When the reaction B-O + NH3 → B-NH2 + H-O of one molecule with one B-O bond in borophosphosilicate glass with a 3:2:14 molar ratio of boron to phosphorus to silicon (model composition Si28B6P4O75) (at one 1.37 Å bond picked for a low transition state, with the attacked B bonded to 3 O, and the leaving O to 1 B and 1 Si at an angle of 144° to the bond) is calculated with PBE0-D3(BJ) on r2SCAN+rVV10 geometries (remark: the glass is a bond-switching model), the calculated HOMO–LUMO gap at Γ of the initial molecule-free cell is 7.73 eV, the calculated Γ-point electronic gap of the cell in the initial state (molecule in place, not yet reacted) is 7.68 eV and the calculated Γ-point band gap of the product supercell is 7.63 eV.
We ran ωB97M-V/SMD//B3LYP-D4 on Zr–O bond cleavage in Zr(OH)2F-OZr(OH)3 (a cluster model of ZrO2) by F⁻ in aqueous solution (3 further explicit waters, etchant at 1 mol/L, an alternative to the lowest path found, a path on which the metal first binds the new group) (remark: this method missed its lab check; the metal has fewer neighbors than in many solids, so may react far more easily than its film; the metal may hold too few waters; ωB97M-V's barriers on metals are below measured ones; forms with a further bridge, which can be much lower, were left out) and found that its effective activation Gibbs energy at 25 °C (maximum rise above the lowest preceding minimum, reactants included) is 56.5 kJ/mol.